Q: What does r²SCAN give for a non-defective Al-O bond near the Al₂SiO₅-on-GaN(0001) interface (1.4 Å into the amorphous Al2SiO5 from interface 1, the Ga face, (0001), of GaN against Al2SiO5, total charge 0, reaction: among the atoms of Al-O + HF, a step that breaks O-H, O-Al, O-Al, Al-F, Al-O and Al-F and forms O-H, Al-O, Al-F and Al-O) (remark: one path at one site in one model; an end point may not be fully relaxed; the path dips below its end; not checked against measurements)?
A: The EFS − E(site⁰) − E(HF, gas) is 0.61 eV.